Calculated properties

Mn2Fe5Co [P4mm] / DFT-HSE06 (remark: doubtful: it includes the strain energy of another functional's geometry) / formation energy from the elements: 0.36 eV atom⁻¹
tetragonal ZrOS [P4/nmm] / DFT-HSE06 / theoretical band-gap energy: 1.55 eV